DFT results

With PET-OMat-S (machine-learned potential), we obtain for K2CaBr4 [No. 12] a bulk modulus of 13 GPa. With GGA-PBEsol, we obtain for HfZrPd12In2 [No. 139] a bulk modulus of 184 GPa. With PET-OMat-S (machine-learned potential), we obtain for Nb3WMo2 [No. 8] a bulk modulus of 217 GPa. Calculations on CaMgSbI [No. 166] with rVV10 yield a bulk modulus of 25 GPa. With EAM (force field), we obtain for Fe3Ni5 [No. 65] a bulk modulus of 149 GPa. Calculations on PdAu3In2 [No. 12] with PET-MAD-S 1.6 (machine-learned potential) yield a bulk modulus of 89 GPa. Calculations on Hf6AlAs2 [P-62m] with r²SCAN yield a bulk modulus of 135 GPa. Calculations on Ru2Rh2NiAl5 [No. 99] with GGA-PBEsol yield a bulk modulus of 206 GPa. Calculations on Mg2MnI3Br3 [No. 1] with rVV10 yield a bulk modulus of 20 GPa. Calculations on Pb2Zr3O8 [C2/m] with GGA-PBEsol yield a bulk modulus of 85 GPa. Calculations on Sn2GeZnO4 [Pm] with r²SCAN+rVV10 yield a bulk modulus of 33 GPa. Calculations on SrCuBi [No. 63] with r²SCAN yield a bulk modulus of 46 GPa. With MACE-MPA-0 (machine-learned potential), we obtain for U2Ir2Ga [P4/mbm] a bulk modulus of 148 GPa. Calculations on Sc3Ag3Te2Se4 [No. 12] with GGA-PBEsol yield a bulk modulus of 69 GPa. Calculations on ZrSnGeSiO8 [No. 6] with GGA-PBEsol yield a bulk modulus of 227 GPa. Calculations on Mn3Ga2Al [No. 65] with GGA-PBEsol yield a bulk modulus of 151 GPa.